Calculations on RhCu₄Al₅ [P4/m] with PBEsol+DMFT yield a highest long-lived on-site d-electron moment in the paramagnetic (PM) phase of 0.045 μB, a max. d-shell μ_inst of 1.059 μB and an effective mass enhancement of 1.014. With PBEsol+DMFT, we obtain for Cs4CrSe3S [Cm] a highest long-lived on-site d-electron moment in the paramagnetic (PM) phase of 2.201 μB and a max. d-shell μ_inst of 2.637 μB. Calculations on Co₃Si [Pm3̄m] with PBEsol+DMFT yield a highest long-lived on-site d-electron moment in the paramagnetic (PM) phase of 0.479 μB and a max. d-shell μ_inst of 1.496 μB. With PBEsol+DMFT, we obtain for PdF2-type cobalt(II) fluoride (remark: not the ground state) a highest long-lived on-site d-electron moment in the paramagnetic (PM) phase of 2.930 μB and a max. d-shell μ_inst of 2.941 μB. With PBEsol+DMFT, we obtain for the (110) surface of V3PN [Cmcm] (5.9 Å film) a highest long-lived on-site d-electron moment in the paramagnetic (PM) phase of 0.528 μB, a max. d-shell μ_inst of 1.973 μB and an effective mass enhancement of 1.407. Calculations on a W₂Mo₂Co(010) slab [Cm] (6.3 Å thick film) with PBEsol+DMFT yield a highest long-lived on-site d-electron moment in the paramagnetic (PM) phase of 0.733 μB, a max. d-shell μ_inst of 1.823 μB and an effective mass enhancement of 1.528. With PBEsol+DMFT, we obtain for the (010) surface of Fe2AgS3 [P21/c] (9.2 Å film) a highest long-lived on-site d-electron moment in the paramagnetic (PM) phase of 1.857 μB, a max. d-shell μ_inst of 2.435 μB and an effective mass enhancement of 2.399. Calculations on a FeCoPd₂(100) slab [I4/mmm] (3.7 Å thick film) with PBEsol+DMFT yield a highest long-lived on-site d-electron moment in the paramagnetic (PM) phase of 2.918 μB and a max. d-shell μ_inst of 3.004 μB. With PBEsol+DMFT, we obtain for chlorine replacing boron (ClB) in ScMnFeB₂ [I4̄m2] (x_Cl = 10%) a highest long-lived on-site d-electron moment in the paramagnetic (PM) phase of 1.519 μB and a max. d-shell μ_inst of 2.374 μB. With PBEsol+DMFT, we obtain for oxygen replacing phosphorus (OP) (6-fold site) in MgFe₆P₄ [P6̄m2] (substituted fraction x = 1/12) (remark: doubtful: the result may owe much to the strain of another method's geometry) a highest long-lived on-site d-electron moment in the paramagnetic (PM) phase of 1.592 μB and a max. d-shell μ_inst of 2.214 μB. Calculations on Hf₂TaNbC₄ [I4/mmm] with PBEsol+DMFT yield a highest long-lived on-site d-electron moment in the paramagnetic (PM) phase of 0.076 μB and a max. d-shell μ_inst of 1.653 μB. Calculations on a NiBiSe(001) slab [P2₁3] (6.1 Å thick film) with PBEsol+DMFT yield a highest long-lived on-site d-electron moment in the paramagnetic (PM) phase of 0.031 μB and a max. d-shell μ_inst of 0.997 μB. Calculations on a neutral Cu-on-Co antisite (4-fold site) in Y2CuCo3Ge4 [P-4m2] (30-atom cell) with PBEsol+DMFT yield a highest long-lived on-site d-electron moment in the paramagnetic (PM) phase of 0.497 μB and a max. d-shell μ_inst of 1.468 μB. Calculations on ZrTi₄NbN₆ [P2/m] with PBEsol+DMFT yield a highest long-lived on-site d-electron moment in the paramagnetic (PM) phase of 0.119 μB and a max. d-shell μ_inst of 1.601 μB. With PBEsol+DMFT, we obtain for A15 Nb3Sn [Pm-3n] a highest long-lived on-site d-electron moment in the paramagnetic (PM) phase of 0.167 μB and a max. d-shell μ_inst of 1.747 μB. Calculations on a Cr₃Fe₃GeAs₂(101̄0) slab [P6̄2m] (5.1 Å thick film) with PBEsol+DMFT yield a highest long-lived on-site d-electron moment in the paramagnetic (PM) phase of 3.780 μB and a max. d-shell μ_inst of 3.961 μB. Calculations on SrCoTeO5 [C2/c] with PBEsol+DMFT yield a highest long-lived on-site d-electron moment in the paramagnetic (PM) phase of 2.854 μB and a max. d-shell μ_inst of 2.883 μB. With PBEsol+DMFT, we obtain for Pt3Ni4 [R3m] a highest long-lived on-site d-electron moment in the paramagnetic (PM) phase of 0.473 μB and a max. d-shell μ_inst of 1.068 μB. Calculations on Ti₃In [Fm3̄m] with PBEsol+DMFT yield a highest long-lived on-site d-electron moment in the paramagnetic (PM) phase of 0.973 μB, a max. d-shell μ_inst of 1.853 μB and an effective mass enhancement of 1.808. With PBEsol+DMFT, we obtain for bismuth replacing vanadium (Bi_V) in Rb₂VAs₂ [Ibam] (substituted fraction x = 1/6) a highest long-lived on-site d-electron moment in the paramagnetic (PM) phase of 1.602 μB and a max. d-shell μ_inst of 2.268 μB. With PBEsol+DMFT, we obtain for Ba2TaNbO6 [Fm-3m] a highest long-lived on-site d-electron moment in the paramagnetic (PM) phase of 0.379 μB, a max. d-shell μ_inst of 1.584 μB and an effective mass enhancement of 1.291. With PBEsol+DMFT, we obtain for a neutral iridium-on-tin antisite (IrSn) in TiMnIrSn [F4̄3m] (32-atom supercell) a highest long-lived on-site d-electron moment in the paramagnetic (PM) phase of 1.926 μB and a max. d-shell μ_inst of 2.614 μB. With PBEsol+DMFT, we obtain for Fe2NiB2 [P4/mbm] a highest long-lived on-site d-electron moment in the paramagnetic (PM) phase of 0.804 μB and a max. d-shell μ_inst of 1.885 μB. With PBEsol+DMFT, we obtain for iron (Fe) [P6/mmm] a highest long-lived on-site d-electron moment in the paramagnetic (PM) phase of 0.618 μB, a max. d-shell μ_inst of 1.910 μB and an effective mass enhancement of 1.840.